Calculations on the gas-phase dissociation WCl5(NHMe2)⁻ → WCl4(NHMe2) + Cl⁻ with ωB97M-V//ωB97X-D3(BJ) (remark: not checked against measurements) yield an energy change on dissociation at 0 K of 2.37 eV.
With binary-encounter-Bethe (BEB) theory on Hartree-Fock orbitals with an ωB97M-V threshold, we obtain for gaseous GeMe2Br2 (name: dibromodimethylgermane) (remark: not checked against measurements) a Maxwellian electron-impact ionization rate coefficient at Te = 2 eV of 4.6e-16 m³/s, a Maxwellian electron-impact ionization rate coefficient at Te = 3 eV of 3.9e-15 m³/s, a Maxwellian electron-impact ionization rate coefficient at Te = 5 eV of 2.5e-14 m³/s and a Maxwellian electron-impact ionization rate coefficient at Te = 10 eV of 1.3e-13 m³/s.
With transition-state theory on HSE06-D3(BJ)//r²SCAN+rVV10, we obtain for the reaction MoO2Cl2 → MoO2Cl* + Cl* at a full inhibitor layer of butanethiol (bound by BuSH + OH* → C4H9S* + H2O; 5.2 per nm²) on a-InGaZnO4 with an OH site density of 6.9 sites/nm² (1.16 nm² supercell, gas pressure 10 Pa) (remark: not checked against measurements; an unconfirmed saddle; one patch of a glass that a learned potential made; the slab has a lower form; with estimated vibrations) a log10 of the forward rate constant from the adsorbed state (s⁻¹) at 400 °C of 8.3.
With HSE06 ΔSCF on r²SCAN+rVV10 geometries, we obtain for a C atom (in C9H24HfN3; bonded to 3 H and N; C-N 1.46 Å; one of 2 alike) of the adsorbed product of the step N-H* + Hf(NEtMe)4 → N-Hf(NEtMe)3* + HNEtMe on β-Si3N4(0001) (6.0 NH2/nm², 6.0 NH/nm²) (coverage 0.67 × 10¹⁴ cm⁻²) (remark: not checked against measurements; the product may have lower forms) a C 1s core-level shift relative to C bonded to 3 H and one N in gas-phase Hf(NEtMe)4 of -1.60 eV.
With B2GP-PLYP-D3(BJ)//ωB97X-D3(BJ), we obtain for dissociative electron ionisation of an isolated PCl4 molecule giving neutral PCl3, Cl⁺ and 2 outgoing electrons (remark: not checked against measurements) a thermochemical threshold at 0 K of 13.80 eV.
With r2SCAN, we obtain for Co at the Mo/β-Si3N4 coincidence phase boundary, (110) plane of Mo against (0001) plane of β-Si3N4 (preferred site, area per solute 1.05 nm², surface cell ratio 15:2, relative rotation 19.5°, residual Si3N4 strain 3.6% / 1.5%) (remark: an idealized interface, with no sites tried inside the Si3N4) a closest Co-Si separation at the solute atom of 2.30 angstrom, a closest Co-Mo separation at the solute atom of 2.48 angstrom, a Bader charge of solute Co of -0.54 e, a Hirshfeld magnetic moment of the Co solute of 1.23 μ_B and a Voronoi polyhedral volume of the Co solute atom of 14.6 Å3.
With ωB97M-V//ωB97X-D3(BJ), we obtain for the dissociative (e,2e) ionization of gas-phase SeH(NH2) to NH2⁺ and neutral SeH (remark: not checked against measurements) a thermochemical threshold at 0 K of 13.43 eV.
Calculations on a 6-atom Mo cluster on single-layer hexagonal BN (most stable configuration found, no reaction with the surface) with HSE06+D3(BJ)//r²SCAN+rVV10 (remark: the same calculation in r2SCAN+rVV10 missed its lab check; the program warned about an electronic state) yield an energy gain per atom on clustering of isolated adatoms (positive if clustering is favourable) of 2.31 eV, a binding energy per atom relative to free atoms (positive = bound) of 2.68 eV and an E_frag (4 + 2 atoms, fragments adsorbed) of 4.27 eV.
Calculations on atomic Si on the Pd(100) surface (1.6 Si atoms/nm², most stable site) with rev-vdW-DF2 yield a largest host-lattice atomic displacement u_max of 0.21 angstrom and a host-lattice strain energy of 0.33 eV.
With harmonic transition-state theory on optB88-vdW//rev-vdW-DF2, we obtain for CH3CHCH2(ads) → CH2CHCH2(ads) + H(ads) on Si-terminated IrSi(011) (axes b < a < c) (remark: the same calculation in rev-vdW-DF2 missed its lab check on barriers) a log10 of the rate constant of the forward reaction in s⁻¹ at 200 °C of 7.8, a log10 of the rate constant of the forward reaction in s⁻¹ at 300 °C of 8.8, a log10 of the rate constant of the forward reaction in s⁻¹ at 400 °C of 9.5, a log10 of the backward rate constant in site⁻¹ s⁻¹ at 300 °C and unit coverages of 7.7 and a log10 γ at 300 °C, γ = reaction probability per gas-surface collision of -0.4.
With r2SCAN, we obtain for an O atom (bonded to 2 Ga and 1 Zn; 3.67 Å from the defect) at an O vacancy (charge 0; the missing O was bonded to 3 Ga; nearest metals Ga at 1.5 Å, Ga at 1.6 Å, Ga at 2.2 Å, Ga at 3.4 Å and Ga at 3.7 Å) in Ga-Zn-O in the amorphous phase (Ga:Zn at. ratio 5:1) (remark: such values missed their lab check; a learned potential made the glass) a C_Q (e²qQ/h) of ¹⁷O of 5.95 MHz and a quadrupolar asymmetry parameter ηQ of 0.26.
With PBE0-D3(BJ)//ωB97X-D3(BJ), we obtain for the reaction RuO3(g) + e⁻ → RuO2⁺(g) + O⁻(g) + e⁻ (remark: not checked against measurements) a thermochemical threshold at 0 K of 12.69 eV.
With DD-r²SCAN, we obtain for N on Al's site in wurtzite AlN in P63mc (net spin 1 μB at charge +3 and 0 μB at charge +2, in a metastable form at charge +2) (remark: such barriers missed their lab check, and real ones can be far lower) a classical activation energy for hole capture at charge +2, from the CC diagram of 0.01 eV and a Marcus hole-capture barrier, q = +2 of 0.01 eV.
Calculations on interstitial C next to interstitial N in 4H-SiC in P63mc (4H polytype, charge -1, on the C site with 4 Si at 1.89 Å, atom: N with 1 C at 1.45 Å and 2 Si at 1.65 to 1.71 Å, part of the defect) with r²SCAN ΔSCF (remark: such values missed their lab check) yield a N 1s core-level binding energy shift relative to substitutional N on the C site in charge state +1 of -2.82 eV, an initial-state term of ΔEB(N 1s) (reference: N on the C site, defect charge +1) of -3.15 eV and a final-state contribution to the N 1s core-level shift relative to N on the C site in charge state +1 of 0.33 eV.
Calculations on an In atom (bonded to 5 O at 2.04 to 2.20 Å) in amorphous In-Ga-Zn oxide (In:Ga:Zn = 5:1:3) (defect-free, quenched sample 4) with r²SCAN with semicore states (remark: such values missed their lab check, which had only other elements; a learned potential made the glass) yield a C_Q (e²qQ/h) of ¹¹⁵In of 460 MHz.
Calculations on an O atom (neighbours Zn at 1.91 Å (which has 3 O), Zn at 1.93 Å (4 O), Zn at 1.98 Å (4 O), Zn at 2.02 Å (4 O); 3.24 Å from the defect) at an O vacancy (charge +1; the missing O was bonded to 4 Zn; nearest metals Zn at 1.8 Å, Zn at 2.0 Å, Zn at 2.1 Å, Ga at 2.9 Å and Zn at 3.0 Å) in Ga-Zn-O in the amorphous phase (Ga:Zn at. ratio 1:2) with LAK on r²SCAN geometries (remark: a learned potential made the glass; this form is never the stable one in HSE06) yield a l = 0 component of the spin population in the atom's PAW augmentation sphere of 0.003 electrons and a p-electron spin moment of the atom within its PAW sphere of 0.042 electrons.